First-principles data

- lanthanum disulfide (space group C2/m, #12): PBEsol calculated Eg (direct) 2.307 eV